Calculated properties

With r2SCAN meta-GGA, we obtain for the (110) surface plane of monoclinic Ni<sub>3</sub>FeP<sub>2</sub> (C2/c, No. 15) (13.5 Å film) a work function φ of 4.78 eV.
With r2SCAN meta-GGA, we obtain for the Vac<sub>Ga</sub><sup>0</sup> defect in tetragonal GaMnGe (I4/mmm, No. 139) (30-atom cell, from the pure elements) an E<sub>form</sub> of 1.14 eV.
With SOGGA, we obtain for the (001) surface plane of orthorhombic RhLaSi<sub>2</sub> (Cmcm, No. 63) (4.2 Å film) a work function φ of 3.83 eV.
With MACE-MPA-0 (machine-learned potential), we obtain for the Zr<sub>Pt</sub> defect (10-fold site) in orthorhombic Pt<sub>3</sub>Ge<sub>2</sub> (Cmcm, No. 63) (1 in 18) a substitutional energy of -0.55 eV.
With MACE-MPA-0 (machine-learned potential), we obtain for the S<sub>N</sub> defect in tetragonal U<sub>2</sub>N<sub>2</sub>Te (I4/mmm, No. 139) (1 in 10) a substitutional energy of 2.31 eV.
Calculations on monoclinic Cu<sub>4</sub>CaP<sub>2</sub> (P2/m, No. 10) with r2SCAN meta-GGA yield a lattice parameter along the a axis of 3.882 angstrom, a b of 3.880 angstrom, a lattice constant c of 6.931 angstrom, a density of 5.912 g/cm^3, an average nearest-neighbor distance ⟨d<sub>NN</sub>⟩ of 2.416 angstrom and a mean interatomic distance between calcium and its 20 nearest neighbouring atoms of 3.226 angstrom.
Calculations on the (11-20) surface of In3Ga2As2Sb3 (R3m) (8.8 Å film) with r2SCAN meta-GGA yield an average nearest-neighbor distance ⟨d<sub>NN</sub>⟩ of 2.602 angstrom, a z<sub>max</sub> − z<sub>min</sub> of the slab's atomic positions of 7.730 angstrom and a shortest interatomic distance of 2.417 angstrom.
Calculations on the (110) surface plane of tetragonal CuRuNb (I4mm, No. 107) (9.1 Å film) with DFT (PBEsol) yield an E<sub>surf</sub> of 2.22 J m⁻².